First-principles data

crystal; space group; system; functional; remark; result
Zn2SnO4 (P4122) with 12.5% of the Zn sites occupied by Ti (3.1×10²¹ cm⁻³); -; charge-neutral periodic doping, site bonded to 6 oxygen atoms, cell fixed to the undoped r2SCAN lattice, no spin-orbit interaction; r2SCAN; not checked against measurements; Fermi level referenced to the CBM in the charged, jellium-compensated undoped cell with as many conduction electrons 1.935 eV
the reaction Rh(EtCp)(cod)* + H* → Rh(cod)* + EtCpH* on Rh(100); -; EtCpH: 1-ethylcyclopentadiene, cod: 1,5-cyclooctadiene; harmonic transition-state theory on r2SCAN+rVV10//rev-vdW-DF2; "the same calculation in rev-vdW-DF2 missed its lab check on barriers; an adsorbed state has a lower form, perhaps behind a barrier; may include the slab's own magnetism; the program warned about an electronic state; only an estimate, as no saddle converged"; "lg(kf/s⁻¹) at 200 °C, site-normalised, unit coverages 3.5; lg(kf/s⁻¹) at 300 °C, site-normalised, unit coverages 5.1; lg(kf/s⁻¹) at 400 °C, site-normalised, unit coverages 6.2"
6-atom Ta cluster on the bare GaN(10-10) surface; -; most stable structure located, not reacted with the substrate; r2SCAN+rVV10; "this method missed its lab check; the intact adatom is only metastable; a larger cell may hold a lower, longer shape; rests on an intact structure that is metastable against reacting with the surface; the flat form isn't level"; "energy gain per atom on clustering of isolated adatoms (positive if clustering is favorable) 0.41 eV; E_detach (one atom to an isolated adatom) 0.53 eV"
protolytic elimination of CH4 from Al(CH3)2Cl + PH3 to form Al(CH3)(PH2)Cl in the gas phase; -; -; ωB97X-D3(BJ); -; "first reactant's reacting Al–C bond length 1.94 Å; BO_Mayer(Al–C) of the reacting bond in reactant 1 1.10; Al partial charge in the first reactant (Hirshfeld scheme) 0.58 e; bond distance d(H–P) (reactant 2, reacting bond) 1.42 Å; Mayer bond order (MBO) of the reactive H–P bond in the second reactant 0.98"
uncovered (110) surface of SnO2 with the rutile structure; -; ordered monolayer of the thiol C12H10S (R-SH → RS* + H*, R = biphenyl-4-yl, H* on a surface anion), packing density 4.66 molecules/nm², 2 per supercell; rev-vdW-DF2; "not checked against measurements; sensitive to the slab's thickness"; "energy of reaction per attached molecule starting from the unfunctionalised substrate and the gas (negative if downhill) -1.92 eV; monolayer formation energy per unit area from the uncoated surface and the gas (negative if favourable) -8.9 eV/nm²"
2H-MoS2; -; H_{i}–Ta_{Mo} center, 2H polytype, at the measured lattice, charge 0, C2v symmetry, local vibrational mode: the 3rd highest of 4; r2SCAN; -; "kinetic energy distribution (KED) fraction for the H atom in the defect 0.96; angle of the mode eigenvector to the crystallographic c axis at the defect's hydrogen atom 0 deg"
HfZrO4; Pc; Y on Zr's site next to interstitial H, polar orthorhombic phase, Hf and Zr in alternate (001) planes, charge +1, spin 1/2, about C1 symmetry, nucleus: Zr with 7 O at 2.07 to 2.20 Å and 1 H at 2.43 Å, 3.2 Å from the atom with the most spin; DD-PBE0 on HSE06 geometries; "a lower, rearranged state exists; the isotropic part is numerically unsure by about 3 MHz; the isotropic part lacks core polarization"; a_iso(⁹¹Zr) 2.68 MHz
CaMgSi2O6 glass; -; reaction Si-O + HF → Si-F + H-O of one molecule with one Si-O bond, at a representative 1.67 Å Si–O bond, with the attacked Si coordinated by 4 O, and the leaving O by 2 Si and 1 Ca at 88° and 111° to that bond; PBE0-D3(BJ) on r2SCAN+rVV10 geometries; "the same calculation in r2SCAN+rVV10 missed its lab check on reaction energies; a learned potential made the glass; other bonds change too; the search is unsure in glasses with a metal"; ΔE_rxn (vs. free molecule + empty glass, negative = favourable) -0.22 eV